Calculated properties

- bare Ru(0001), HfCl4 adsorbed on a full inhibitor layer of diethyl sulfide (bound by Et2S → C2H5S* + C2H5*; 2.5 per nm²), less one molecule per cell,, 1.57 nm² cell: r2SCAN+rVV10 shortest distance from the molecule's Cl to the surface's Ru 2.45 Å, shortest distance from the molecule's Hf to an inhibitor's S 2.71 Å, shortest distance from the molecule's Hf to the surface's Ru 2.61 Å, height of the precursor's Hf above the undisturbed layer's top heavy atom -1.7 Å, net Bader charge of the adsorbed molecule -0.38 e
- hydroxylated α-Al₂O₃(0001) surface with 15.3 bridging OH groups per nm², C atom (in C2H6Ga; bonded to 3 H and Ga; one of 2 alike) of the adsorbed product of the step O-H* + GaMe3 → O-GaMe2* + CH4, adsorbate coverage of 0.73 per nm²: HSE06 ΔSCF on r2SCAN+rVV10 geometries (remark: its lab check passed, but had no case like this; the product may have lower forms) core-level C 1s binding energy (from the vacuum level of the adsorbate-free surface, calibrated to one measured line) 288.24 eV
- InGaZnO₄ in the amorphous phase, O atom (bonded to 1 In, 1 Ga and 1 Zn; 2.67 Å from the defect) at an O vacancy holding two H (charge 0; as two H on metals; the missing O was bonded to 3 In and 1 Ga; nearest metals Ga at 1.7 Å, In at 2.1 Å, In at 2.3 Å, In at 2.6 Å and Zn at 3.4 Å): LAK on r2SCAN geometries (remark: such values missed their lab check; a learned potential made the glass; the sign means little, as η is near 1) quadrupole coupling C_Q of ¹⁷O 4.96 MHz
- AlCl₃ adsorbed on OH-terminated 4H-SiC(0001), with one OH on each top Si atom, associative (non-dissociative) adsorption at 1.02 nm⁻²: RPBE-D3//r2SCAN+rVV10 (remark: not checked against measurements; an idealized termination) adsorption energy (against half a free Al2Cl6 molecule) -0.68 eV
- elementary step CH₃CCH* → CH₃CC* + H* at the Al/Rh-terminated (110) surface of RhAl: r2SCAN+rVV10//rev-vdW-DF2 (remark: not checked against measurements) reaction energy (each species adsorbed separately) 0.44 eV
- rutile-type TiO₂, (001) film strained 25% of the way to the lattice of SnO2, space group I212121, the ideal rutile cell's axes a ≤ b, single domain at 0 K and fixed strain: r2SCAN+rVV10 with PBEsol's Born charges and ε∞ (remark: this method missed its lab check; its symmetry isn't settled; undoped rutile TiO2 comes out much too soft) permittivity between fields of ±1 MV/cm (normal to the film) 357, polarization induced by 1 MV/cm (normal to the film) 31.50 μC/cm², energy density stored at 1 MV/cm (normal to the film) 12.74 J/cm³
- an interstitial O2 molecule in amorphous In-Zn oxide (In:Zn = 5:1), at a site beside a void where it rests at charge 0 as a triplet O2 molecule, with O bonded to no metal, and O bonded to no metal: HISS (remark: a learned potential made the glass; not checked against measurements, and a related check on crystals missed; one site in one model) transition level below conduction band (0/-1) 0.56 eV
- H-covered Si(001)-2×1, reaction SiCl2(g) + H* → SiHCl2* (insertion in a surface bond) at a surface Ge atom next to Si, 2.36 nm² cell: transition-state theory on rev-vdW-DF2//r2SCAN+rVV10 (remark: not checked against measurements) log10 of the rate constant of crossing the barrier in s⁻¹ (from the adsorbed state, 800 °C) 9.6, log10 of the rate constant of crossing the barrier in s⁻¹ (from the adsorbed state, 1000 °C) 10.1
- α-cristobalite SiO2(101) with 4.9 single silanols per nm², reaction O-SiHMe2* + H → O-SiHMe(CH2)* + H2 (hydrogen abstraction by a radical; following O-H* + SiH2Me2 → O-SiHMe2* + H2; the grafted Si is bonded to one O of the surface), 1.63 nm² cell: r2SCAN+rVV10 highest occupied level of the slab (after the step, with any gaseous product gone, relative to vacuum) -6.37 eV, lowest unoccupied level of the slab (after the step, with any gaseous product gone, relative to vacuum) -3.27 eV, change in the cell's outward dipole (after the step, with any gaseous product gone, from the surface before the step) -0.03 e Å
- oxidative attack of aqueous H₂O₂, accompanied by the F⁻ ion, on the Ge–Si bond of the SiGe model cluster GeH₂(SiH₃)-SiH₃, 3 further explicit waters, etchant at 1 mol/L, its parts already together, an alternative to the lowest path found, multistep oxidation: ωB97M-V/C-PCM//B3LYP-D4 (remark: this method missed its lab check; ωB97M-V's barriers for Ge and SiGe are far above those from measured etch rates) Gibbs energy barrier at 25 °C (largest rise from the reactants or any minimum reached first) 93.8 kJ/mol
- zinc-blende InSb, As_In: DD-RSH-CAM distance from the As atom to its nearest neighbour, Sb (charge +2) 2.73 Å, displacement of the As atom from the lattice site (charge +2) 0.00 Å
- amorphous In-Ga-Zn oxide (In:Ga:Zn = 3:1:2), O atom (of a hydroxyl; neighbours In at 2.13 Å (which has 5 O), In at 2.16 Å (6 O); H at 0.973 Å; 0.97 Å from the defect) at interstitial H (charge +1; as a hydroxyl; nearest metals In at 2.6 Å, In at 2.7 Å, Ga at 2.9 Å, In at 3.0 Å and Ga at 3.1 Å): r²SCAN (remark: such values missed their lab check; a learned potential made the glass) quadrupole coupling C_Q of ¹⁷O -6.27 MHz, field-gradient asymmetry η 0.53
- diamond cubic Si [Fd3̄m, No. 227], N_Si–As_Si center, charge 0, C3v symmetry, local vibrational mode: the only one, 2-fold degenerate: PBEsol at r2SCAN's lattice harmonic wavenumber (64-site cell, one k-point) 686 cm-1
- clean W(110), reaction MoCl5 → MoCl4* + Cl* at a full inhibitor layer of 1-hexyne (bound by BuCCH → C6H9* + ½ H2; 5.4 per nm²), A = 1.48 nm² per cell: r2SCAN+rVV10 (remark: not checked against measurements) reaction energy (from the separated reactants to the adsorbed products) -0.17 eV
- amorphous In-Zn oxide (In:Zn = 1:3), O atom (bonded to 1 In and 3 Zn; 3.60 Å from the defect) at interstitial H (charge +1; as a hydroxyl; nearest metals Zn at 2.3 Å, Zn at 2.4 Å, Zn at 2.5 Å, Zn at 2.6 Å and Zn at 2.7 Å): HSE06 on r2SCAN geometries (remark: such values missed their lab check; a learned potential made the glass) quadrupole coupling C_Q of ¹⁷O 2.71 MHz
- NiF2(110), vacancy left by removing a top Ni atom (originally bonded to 5 F) and 2 F, 1.20 nm² cell: ωB97M-V//r2SCAN+rVV10 (remark: not checked against measurements) change in energy once the other metal atoms can change sites -1.17 eV
- amorphous InGaZnO_x (In/Ga/Zn molar ratio 10/1/1), O atom (bonded to 3 In and 1 Ga at 1.84 to 2.32 Å) (the higher in coupling of 2 such), pristine structure from quench run 1: HSE06 on r2SCAN geometries (remark: such values missed their lab check; a learned potential made the glass) quadrupole coupling C_Q of ¹⁷O -1.89 MHz
- fluorinated (111) facet of bixbyite Y₂O₃ carrying 3.1 F per square nanometre, reaction Y(CH3)* + F* + Al(CH3)3(g) → Y(CH3)2* + AlF(CH3)2(g) at a top Y atom (originally bonded to 3 O and 3 F), surface area of 1.94 nm² per cell: HSE06-D3(BJ)//r2SCAN+rVV10 (remark: not checked against measurements; a state may be metastable) reaction energy of the ligand's uptake 0.87 eV
- Rh(C₂H₅)(CO)₂* dissociation into Rh(CO)₂* and C₂H₅* on Rh(111): rev-vdW-DF2 Rh-C distance in the transition state (breaking bond) 2.21 Å, magnitude of the transition state's imaginary frequency (rigid slab) 48 cm-1, net Bader charge on the adsorbate in the transition state -0.44 e, zero-point correction to the forward barrier -0.06 eV
- the reaction cyclo[CH2CHCHCHCHCH]* → C6H6* + H* on Mo(111): rev-vdW-DF2 (remark: not checked against measurements) reaction energy (each species adsorbed separately) -0.60 eV
- the reaction CCCCC* → CCC* + C2* on Ni-terminated δ-Ni2Si(100) (axes b < a < c): rev-vdW-DF2 (remark: the surface itself rearranges) C-C distance in the transition state (breaking bond) 1.85 Å, magnitude of the transition state's imaginary frequency (rigid slab) 403 cm-1, net Bader charge on the adsorbate in the transition state -2.54 e, zero-point correction to the forward barrier -0.05 eV
- (335)-oriented CoSi₂ surface, fluorite structure, unreconstructed, stoichiometric, vicinal to (111), terraces terminated by a complete Si-Co-Si trilayer, second most stable edge termination in PBEsol at mid-range chemical potentials, lowest-coordinated atom 5-fold Si: LDA on rescaled PBEsol geometries (remark: not checked against measurements) work function 5.1 eV
- free-standing Hf₀.₅Zr₀.₅O₂ slab (parent phase: polar orthorhombic Pca21, orientation: (101), cation layers: 4), adsorbate-free, polar along c, Hf and Zr ordered in alternate layers: r2SCAN on r2SCAN+rVV10 geometries (remark: not checked against measurements; includes the effect of the field from its faces' net charge) excess energy per surface area (mean of both faces, relative to the crystal) 1.835 J/m², energy relative to the bulk monoclinic (P21/c) phase 1108.7 meV per cation
- amorphous In-Ga-Zn oxide (In:Ga:Zn = 1:1:4), O atom (bonded to 1 In, 1 Ga and 2 Zn at 1.87 to 2.23 Å), defect-free, quenched sample 3: LAK on r2SCAN geometries (remark: such values missed their lab check; a learned potential made the glass) quadrupole coupling C_Q of ¹⁷O 2.56 MHz
- formation of [MoO₂(C₂O₄)(H₂O)₂] and H₂O from [MoO₂(OH)₂(H₂O)] and C₂H₂O₄ in aqueous solution, ligand, in any protonation state: oxalate: DLPNO-CCSD(T)/CBS//B3LYP-D4 plus ωB97M-V/SMD solvation with no outer waters (remark: not checked against measurements, and ωB97M-V/SMD's mean absolute error on binding constants is 8.1 log units) log10 of the equilibrium constant at 25 °C 3.9
- Sr-substituted Pbca HfO₂ (antipolar orthorhombic), Sr/(all cations) = 3.12%, compensating O vacancy site fraction = 1.56%, Hf₃₁SrO₆₃ SQS supercell, one configuration, matched to the polar phase's (001) plane at -3% biaxial strain, own lowest-energy orientation: LDA (remark: not checked against measurements) calculated band gap (counting any defect levels) 4.0 eV
- N + Ge system (two neutral atoms in free space), lowest electronic state identified: scalar-relativistic r2SCAN highest occupied orbital energy (0.4 Å apart) -2.40 eV, highest occupied orbital energy (0.45 Å apart) -2.33 eV, highest occupied orbital energy (0.5 Å apart) -2.23 eV, highest occupied orbital energy (0.6 Å apart) -2.10 eV, highest occupied orbital energy (0.7 Å apart) -1.70 eV, highest occupied orbital energy (0.8 Å apart) -2.24 eV
- Ba-doped Sr₂TiO₄ (Ruddlesden-Popper phase, 2 Sr replaced per 4 formula units), lowest arrangement found, stress-free, space group Pmma, the ideal Ruddlesden-Popper cell's axes a ≤ b: PBEsol on r2SCAN+rVV10 geometries (remark: not checked against measurements) mean Born effective charge of Ti along a 6.95 e, mean Born effective charge of Ti along b 6.95 e, mean Born effective charge of Ti along c 5.12 e, mean Born effective charge of O along a -2.97 e, mean Born effective charge of O along b -2.97 e, mean Born effective charge of O along c -2.66 e
- glassy phosphosilicate network of composition Si₃₂P₄O₇₄ with 0.125 P atoms per Si, one HF molecule, at one supercell's bottleneck, ringed by 7 Si, 2 P and 9 O atoms and centred 2.3 Å from the nearest atom of the empty host, with a closest H–O contact of 1.70 Å: transition-state theory on r2SCAN+rVV10 (remark: not checked against measurements; the glass is a bond-switching model; may hold only below about 10^-1 Pa; uncertain by an order of magnitude or more; a real film may be far more permeable) log10 of the permeability in mol/(m s Pa) (that cell's, dilute gas, 25 °C) -13.8
- clean Co(0001), C atom (bonded to 3 H and Si; one of 3 alike) of intact adsorbed SiMe3Cl, adsorbate coverage of 1.19 per nm²: r2SCAN on r2SCAN+rVV10 geometries (remark: at best metastable, as a reacted form is lower; the hole is probably overscreened in this small cell) Bader charge of C (with the core hole, counting its charge) -1.46 e, adsorbate's gain of Bader electrons with the core hole (which overstates the charge transfer) 0.31
- baddeleyite (ZrO₂), C_O, charge -2, on the O site with 4 Zr at 2.15 to 2.27 Å, atom: O with 3 Zr at 2.01 to 2.19 Å, 2.6 Å from the defect: r2SCAN ΔSCF (remark: such values missed their lab check) core-level O 1s binding-energy shift (relative to the same site in the perfect crystal) -0.64 eV, core-level O 1s binding-energy shift (relative to the mean over O's sites in the perfect crystal) -0.87 eV, initial-state part of the O 1s shift (relative to the same site in the perfect crystal) -0.56 eV, final-state (screening) part of the O 1s shift (relative to the same site in the perfect crystal) -0.08 eV
- amorphous HfO₂ with 6.7×10¹⁴ OH/cm², reaction HfCpCl3 → Hf(C5H5)Cl2* + Cl* (HfCpCl3 = trichloro(cyclopentadienyl)hafnium), A = 1.19 nm² per cell: HSE06-D3(BJ)//r2SCAN+rVV10 (remark: not checked against measurements; one patch of a glass that a learned potential made) reaction energy (from the separated reactants to the adsorbed products) -2.33 eV